Simulation summary

## the product complex of the gas-phase ligand exchange HfH3(CH3O) + SiH4 → HfH4 + SiH3OCH3, singlet
PBE0-D3(BJ)//ωB97X-D3(BJ) results
remark: not checked against measurements
enthalpy minus the summed enthalpies of the isolated reactants, all at 298 K: 57.3 kJ mol⁻¹

## amorphous In-Zn-O with In:Zn = 2:1, Zn atom (bonded to 4 O; 3.65 Å from the defect) at an O vacancy (charge 0; the missing O was bonded to 3 In; nearest metals In at 1.3 Å, In at 1.7 Å, In at 3.4 Å, Zn at 3.5 Å and In at 3.5 Å)
r²SCAN results
remark: not checked against measurements; a learned potential made the glass; the structure isn't a minimum in HSE06; it may ionize in a larger cell; includes a lasting rearrangement of the glass; with the core hole its sign may differ
Zn 1s binding energy shift in the initial-state approximation, relative to the Zn mean in the pristine film: 0.07 eV
initial-state contribution to the Zn 1s binding energy shift, referenced to the same atom with no defect present: -0.24 eV

## GaN, Mn replacing Ga paired with Li replacing Ga, charge +1, spin 1/2, about Cs symmetry, nucleus: Ga with 4 N at 1.93 to 2.02 Å, 3.2 Å from the atom with the most spin, mean of 2 alike
PBEsol on HSE06 geometries results
remark: the ground state is unsure; may not be the lowest state of this charge; may be spin-contaminated
⁶⁹Ga quadrupolar coupling constant CQ: 20.5 MHz
spin-up minus spin-down electron count in the atom's Voronoi cell: 0.010 electrons

## O interstitial close to the Si(001)/HfO2 interface, 0.7 Å into the Si from interface 1, the upper (001) face of Si against HfO2, bonded to 2 Hf + 1 Si at charge 0, bonded to 3 Hf at charge -2
r²SCAN results
remark: one site in one model; shallow levels aren't counted; the defect moves or rebonds away from this site
defect charge stable across the Si bandgap: 0.00 e

## amorphous oxide with a metal composition of In:Ga:Zn = 2:1:1, In atom (bonded to 6 O; to 5 O without the defect; 3.97 Å from the defect) at an O vacancy (charge 0; the missing O was bonded to 2 In, 1 Ga and 1 Zn; nearest metals Ga at 2.2 Å, Zn at 2.2 Å, In at 2.3 Å, In at 2.6 Å and In at 3.0 Å)
r²SCAN results
remark: such values missed their lab check, which had only other elements; a learned potential made the glass; includes a lasting rearrangement of the glass
C_Q (e²qQ/h) of ¹¹⁵In: -232 MHz
electric field gradient asymmetry parameter: 0.67

## bare a-HfO2 modified by 2:1 F-for-O replacement (10.0/nm²), recoil ejection of HfF from the surface, kick along the outward normal to the group HfF as a whole with ligands that it shared with its neighbours, which has 5 Hf-O, 2 Hf-F and 1 F-Hf bonds to the surface and whose Hf lies 3.97 Å below the highest atom, 1.19 nm² cell at 0 K, one trajectory after a recoil of 21.07 eV, the departing fragment being the kicked atoms with any ligands that hung on them, less any that have broken away
r²SCAN molecular dynamics results
remark: may be off, as the trajectory didn't conserve energy well; a learned potential made the glass
retarding force on the leaving fragment at 109.79 fs: 0.76 eV/Å
retarding force on the leaving fragment at 130.51 fs: 4.24 eV/Å
retarding force on the leaving fragment at 154.87 fs: 4.31 eV/Å
retarding force on the leaving fragment at 191.81 fs: 0.24 eV/Å
retarding force on the leaving fragment at 239.66 fs: 1.86 eV/Å
retarding force on the leaving fragment at 298.92 fs: -0.38 eV/Å

## amorphous oxide with a metal composition of In:Ga:Zn = 2:3:1, O atom (bonded to 1 In and 2 Ga; 2.72 Å from the defect) at an O vacancy holding one H (charge -1; as H on metal; the missing O was bonded to 3 In and 1 Ga; nearest metals Ga at 2.0 Å, In at 2.3 Å, In at 2.3 Å, In at 2.4 Å and Ga at 2.8 Å)
LAK on r²SCAN geometries results
remark: such values missed their lab check; a learned potential made the glass; it may ionize in a larger cell; metals trap two of the electrons, and in HSE06 such forms are almost never as stable as charge +1; includes a lasting rearrangement of the glass
¹⁷O quadrupole coupling C_Q (eQV_zz/h): 5.44 MHz

## aqueous conversion of [Sn(C2HO4)(H2O)3]⁺ (roughly square pyramidal, singlet, ligand bound by 2 carboxyl O, protonated at carboxyl O) to [Sn(C2HO4)(H2O)4]⁺ (pentagonal pyramidal, singlet, ligand bound by 2 carboxyl O, protonated at carboxyl O), balanced by liquid water; ligand, in any protonation state: oxalate
LC-ωPBE-D3(BJ)/SMD//B3LYP-D4 with no outer waters results
remark: not checked against measurements
standard Gibbs energy change (ΔG°, 25 °C): 10.1 kJ mol⁻¹

## RuSi (Pm-3m, no. 221), in biaxial tension in (111), equal strains in the plane, free along its normal
RPBE results
average in-plane true stress at 0.8% biaxial strain: 2.22 GPa
average in-plane true stress at 2% biaxial strain: 5.58 GPa
average in-plane true stress at 4% biaxial strain: 11.3 GPa

## InP, Rh replacing In, in its lowest form at each charge
HSE results
remark: the spin is unsure
minimum principal component of the elastic dipole tensor for q = 0 (positive = expansive): -10.3 eV
second-largest principal component of the elastic dipole tensor for charge state 0 (positive if the defect expands the lattice): -5.4 eV
largest eigenvalue of the defect force-dipole tensor at charge 0 (positive when the defect expands the lattice): -5.4 eV

## Al on the Co site at the CSL interface between Si-terminated CoSi2(111) and Si-terminated 3C-SiC(111), one solute atom per 1.10 nm², matched at 9:13 surface cells, rotated by 13.9°, SiC strained by 1.5% and 1.5%
RPBE results
remark: the same calculation in r2SCAN missed its lab check; an idealized interface, with no sites tried inside the SiC
ΔW_sep per solute atom (Rice-Wang), solute on the CoSi2 fracture surface, negative for embrittlement: -0.83 eV

## cluster of 4 Nb atoms on the clean (100) surface of distorted cubic TaN
GGA-PBEsol results
remark: a soft, vacancy-free slab, unlike the real crystal; the same calculation in r2SCAN+rVV10 missed its lab check; reactions weren't searched for, so a lower one may exist
ΔE (surface-bond-breaking vs lowest-energy intact configuration): -0.34 eV